DFT results

Calculations on CdS6Zn5 in #156 (biaxially strained by +3% in the (0001) plane) with PBEsol+D3 yield a conduction-band effective mass of 0.15 m_0.